## clean c-TaN(100) with a distorted structure, Cl atom (bonded to Al, and to Ta of the surface) of intact adsorbed AlMe2Cl, adsorbate coverage of 0.65 per nm²
r2SCAN on r2SCAN+rVV10 geometries results
remark: the thin slab distorts; the surface is metastable, as it has a lower form
Bader charge of Cl (ground state): -0.79 e
Bader charge of Cl (with the core hole, counting its charge): -0.08 e
adsorbate's gain of Bader electrons with the core hole (which overstates the charge transfer): 0.31

## Nd-substituted polar orthorhombic HfO₂ with Nd on 6.25% of cation sites and 1.56% of the O sites vacant to compensate it, polar-phase (001) in-plane lattice, ε∥ = 0%, this phase in its lowest-energy epitaxial orientation, single quasirandom Hf₃₀Nd₂O₆₃ supercell
r2SCAN+rVV10 results
remark: not checked against measurements
energy relative to the polar Pca21 film: 0.0 meV per formula unit

## aqueous cleavage of the Si-Sb bond of SiH2(OH)-SbH2 (a cluster model of antimony-doped silicon) by water (helped by NH3), associative pathway, 3 additional explicit waters, etchant concentration 1 mol/L
ωB97M-V/SMD//B3LYP-D4 results
remark: this method missed its lab check
Gibbs energy barrier at 25 °C (largest rise from the reactants or any minimum reached first): 54.7 kJ/mol
log10 of the Eyring rate per bond in s⁻¹ (25 °C, 1 mol/L of etchant): 3.2
log10 of the second-order Eyring rate constant per bond in L mol⁻¹ s⁻¹ (25 °C, dilute limit): 3.2

## Ge dangling bond back-bonded to three Si atoms near the SiO₂/relaxed Si₀.₇₅Ge₀.₂₅(001) interface, 0.5 Å into the Si0.75Ge0.25 from interface 2, total charge 0, reaction: Ge• + HF → Ge-F + H
r2SCAN results
remark: one path at one site in one model; the released atom ends up bonded, not free; the products have a lower arrangement; only H's modes are counted, with one too many at the saddle; not checked against measurements
zero-point correction to the forward barrier (with hydrogen): -0.127 eV
zero-point correction to the forward barrier (with deuterium): -0.090 eV
zero-point correction to the reverse barrier (with hydrogen): -0.036 eV
zero-point correction to the reverse barrier (with deuterium): -0.025 eV
zero-point correction to the reaction energy (with hydrogen): -0.091 eV
zero-point correction to the reaction energy (with deuterium): -0.064 eV

## surface reaction SiHOC(CF₃)(CHC(CF₃)(O))(ads) → hfac(ads) + SiH(ads) on Rh(100), hfac: hexafluoroacetylacetonate
optB88-vdW//rev-vdW-DF2 results
remark: not checked against measurements
reaction energy (each species adsorbed separately): -0.42 eV

## fourth intermediate in the aqueous cleavage of the Si-N bond of SiF3-N(CH3)SiH3 (a cluster model of SiCN) by water (helped by H3PO4), 3 further explicit waters, etchant at 1 mol/L, associative path; at this point: adduct
ωB97M-V/SMD//B3LYP-D4 results
Si-N Wiberg bond order (bond to the leaving group): 0.44
intrinsic atomic orbital charge on the central Si: 2.00 e
intrinsic atomic orbital charge on the leaving N: -0.80 e
Si-O Wiberg bond order (new bond): 0.71

## PH₃ adsorption complex on an isolated two-dimensional MoSe₂ single layer, 0.66 intact molecules per nm²
r2SCAN+rVV10 results
remark: not checked against measurements
adsorption energy (negative if bound): -0.18 eV

## reaction Ru(Me-amd)2(CO)2* → Ru(CH3NC(CH3)NCH2)(Me-amd)(CO)2* + H* on Ru(0001) precovered with 23.9 B per nm², 1.59 nm² cell, Me-amd: N,N'-dimethylacetamidinate
rev-vdW-DF2 results
remark: the saddle has no imaginary mode on a rigid slab; the surface itself rearranges; the search may have missed a lower arrangement of the layer
C-H distance in the transition state (breaking bond): 1.98 Å
net Bader charge on the adsorbate in the transition state: -1.52 e
zero-point correction to the forward barrier: -0.10 eV

## amorphous In-Ga-Zn-O (In:Ga:Zn = 1:4:1), Ga atom (bonded to 4 O; 3.57 Å from the defect) at an O vacancy holding one H (charge -1; as H on metal; the missing O was bonded to 1 In, 1 Ga and 1 Zn; nearest metals Ga at 1.5 Å, In at 1.8 Å, Zn at 2.3 Å, In at 3.4 Å and Ga at 3.6 Å)
HSE06 on r2SCAN geometries results
remark: such values missed their lab check; a learned potential made the glass; metals trap two of the electrons, and in HSE06 such forms are almost never as stable as charge +1
quadrupole coupling C_Q of ⁷¹Ga: 15.4 MHz

## Ru₂Al₃ [#139], point defect Ti(Al), most stable of the symmetry-inequivalent sites, chemical-potential limits from the pure elements or the onset of spontaneous vacancies, other compounds neglected
r2SCAN results
remark: not checked against measurements
solution energy (Ru-rich, Ti from bulk Ti): -1.76 eV
solution energy (Al-rich, Ti from bulk Ti): -0.49 eV

## gas-phase reaction HfCl4 + SiH3OSiOSiH3 → Hf(SiCl(OSiH3)2)Cl3, second reactant: a molecular model of a twofold Si, which is a silylene; surface modeled: silica
CCSD(T)//ωB97X-D3(BJ) results
remark: not checked against measurements; the new group bends back onto the metal, which a surface may not allow
reaction enthalpy at 298 K: -50.0 kJ/mol

## antipolar Pbca Hf₀.₅Zr₀.₅O₂ (100) slab in vacuum (6 cation layers), indices in the a, b, c = 10.0, 5.2, 5.1 Å setting, Hf/Zr alternating plane by plane, after adsorption of 2 NH₃ per side per 27 Å² cell
r2SCAN+rVV10 results
remark: not checked against measurements
change from the bulk in the spacing between cation layers 1 and 2 (counted from the surface, mean of both faces): -1.4 %
change from the bulk in the spacing between cation layers 2 and 3 (counted from the surface, mean of both faces): 0.1 %
change from the bulk in the spacing between cation layers 3 and 4 (counted from the surface, mean of both faces): -0.1 %